Simulation summary

HfZrC2 in R-3m, F substituting for C, 1 in 14
functional: r2SCAN
substitution energy: -3.23 eV

YScF6 in Fm-3m, Zr substituting for Y (ZrY), 1 in 4
functional: r2SCAN
substitution energy: 3.40 eV

ordered Ge0.75Si0.25 in P-6m2, P substituting for Ge (PGe) (site 1 of 3), 1 in 24
functional: LDA
substitution energy: 0.22 eV

InGa3Se2S2 in P3m1, Pb substituting for In, 1 in 4
functional: MACE-MPA-0+D3(BJ) (machine-learned potential)
substitution energy: 1.13 eV

PtSnS in P213, Te substituting for S (TeS), 1 in 8
functional: PET-OMat-S (machine-learned potential)
substitution energy: 0.67 eV

rock-salt TiC in Fm-3m, W substituting for Ti, 1 in 16
functional: PBEsol
substitution energy: 0.86 eV

HfFe2 in Fd-3m, V substituting for Hf, 1 in 8
functional: SevenNet-l3i5 (machine-learned potential)
substitution energy: 0.61 eV

MoSSe in P-6m2, As substituting for Se (AsSe), 1 in 8
functional: r2SCAN
remark: doubtful: it includes the strain energy of another functional's geometry
substitution energy: 1.66 eV

W2S3Te in P3m1, P substituting for S (site 3 of 3), 1 in 12
functional: LDA
remark: doubtful: it includes the strain energy of another functional's geometry
substitution energy: 1.51 eV

alpha-SnO in P4/nmm, In substituting for Sn (InSn), 1 in 16
functional: LDA
remark: doubtful: it includes the strain energy of another functional's geometry
substitution energy: 0.36 eV

ordered Ga0.25Al0.75As in Pm, In substituting for Ga (InGa), 1 in 4
functional: PBE
substitution energy: 0.28 eV

Sc3AlN4 in Cmmm, O substituting for N (next to 1 Al and 5 Sc), 1 in 16
functional: PBE
remark: doubtful: it includes the strain energy of another functional's geometry
substitution energy: -2.91 eV

B12AsP in R3m, Si substituting for B (SiB) (site 1 of 4), 1 in 48
functional: r2SCAN
substitution energy: 4.14 eV

ordered HgS0.5Te0.5 in P3m1, Cd substituting for Hg (CdHg) (next to 1 S and 3 Te), 1 in 18
functional: PBE+D3(BJ)
substitution energy: -0.67 eV

In3P2Sb in P3m1, As substituting for P (AsP) (site 1 of 2), 1 in 8
functional: LDA
remark: doubtful
substitution energy: -0.05 eV

La3YO6 in P3m1, N substituting for O (NO) (site 3 of 6), 1 in 18
functional: SevenNet-0 (machine-learned potential)
substitution energy: 4.84 eV